{"formula": "ordered Ga1.5Al1.5N2As", "sg": "Pmm2, no. 25", "case": "[010] axis strained uniaxially by -1%", "xc": "r2SCAN", "distance from arsenic to the furthest atom in its first coordination sphere [Å]": 2.365, "⟨ε⊥⟩ [%]": 0.337}
{"formula": "Mg2CdAsP", "sg": "Pmm2, no. 25", "case": "[010] axis strained uniaxially by -2.4%", "xc": "PBEsol", "distance from arsenic to the furthest atom in its first coordination sphere [Å]": 2.763, "⟨ε⊥⟩ [%]": 0.627}
{"formula": "RhCoAs", "sg": "Pnma, no. 62", "case": "[010] axis strained uniaxially by +3.6%", "xc": "PBE", "distance from arsenic to the furthest atom in its first coordination sphere [Å]": 2.708, "⟨ε⊥⟩ [%]": -1.194}
{"formula": "ordered In0.5Ga0.5P0.5As0.5", "sg": "Pmm2, no. 25", "case": "[010] axis strained uniaxially by +1.2%", "xc": "PBE", "distance from arsenic to the furthest atom in its first coordination sphere [Å]": 2.635, "⟨ε⊥⟩ [%]": -0.281}
{"formula": "Nb2AsP", "sg": "Cm", "case": "-1% uniaxial strain along [001]", "xc": "PBEsol", "distance from arsenic to the furthest atom in its first coordination sphere [Å]": 2.608, "⟨ε⊥⟩ [%]": 0.345}
{"formula": "CsKCr4As4", "sg": "C2/m", "case": "at 3 GPa", "xc": "PBE", "distance from arsenic to the furthest atom in its first coordination sphere [Å]": 2.483, "change in cell volume [%]": -5.077}
{"formula": "VAsCl", "sg": "Amm2, no. 38", "case": "-1.5% (100) biaxial strain", "xc": "PBE+D3(BJ)", "distance from arsenic to the furthest atom in its first coordination sphere [Å]": 2.587, "strain along the (100) plane normal [%]": 0.941}
{"formula": "SbNb2AsO10", "sg": "Pm, no. 6", "case": "+1.2% (001) biaxial strain", "xc": "r2SCAN", "distance from arsenic to the furthest atom in its first coordination sphere [Å]": 2.115, "strain along the (001) plane normal [%]": -0.469}
{"formula": "ordered In0.875Al0.125As", "sg": "Pmm2, no. 25", "xc": "r2SCAN", "distance from arsenic to the furthest atom in its first coordination sphere [Å]": 2.660}
{"formula": "Al3PAs2", "sg": "Imm2, no. 44", "xc": "PBE", "distance from arsenic to the furthest atom in its first coordination sphere [Å]": 2.480}
{"formula": "In3AsSb2", "sg": "Imm2", "xc": "PBEsol", "distance from arsenic to the furthest atom in its first coordination sphere [Å]": 2.682}
{"formula": "gamma-Li3AsO4", "sg": "Pnma", "case": "-1.5% biaxial strain in the (001) plane", "xc": "PBE", "distance from arsenic to the furthest atom in its first coordination sphere [Å]": 1.728, "strain along the (001) plane normal [%]": 1.167}
{"formula": "AlB5As6", "sg": "Amm2, no. 38", "case": "under an applied pressure of 1 GPa", "xc": "PBE+D3(BJ)", "distance from arsenic to the furthest atom in its first coordination sphere [Å]": 2.033, "change in cell volume [%]": -3.328}
{"formula": "CaBAs", "sg": "C2/m, no. 12", "case": "-3.6% (001) biaxial strain", "xc": "r2SCAN", "distance from arsenic to the furthest atom in its first coordination sphere [Å]": 2.723, "strain along the (001) plane normal [%]": 4.620}
{"formula": "Ga4Al3As7", "sg": "Cm, no. 8", "case": "+2.4% (100) biaxial strain", "xc": "LDA", "distance from arsenic to the furthest atom in its first coordination sphere [Å]": 2.485, "strain along the (100) plane normal [%]": -1.276}
{"formula": "RuSbAs", "sg": "Pmn2_1, no. 31", "case": "+2% (010) biaxial strain", "xc": "PBE", "distance from arsenic to the furthest atom in its first coordination sphere [Å]": 2.754, "strain along the (010) plane normal [%]": -0.836}